DFT results

compound; system; theory; remark; ¹⁷O quadrupolar coupling constant C_Q [MHz]
low-density amorphous InGaZnO4 (4.75 g/cm³); "O atom (bonded to 2 In and 1 Ga; 3.94 Å from the defect) at an O vacancy (charge +2; the missing O was bonded to 2 In and 1 Ga; nearest metals Ga at 1.7 Å, In at 2.5 Å, In at 2.7 Å, Zn at 3.1 Å and In at 3.4 Å)"; LAK on r2SCAN geometries; "such values missed their lab check; a learned potential made the glass"; 4.12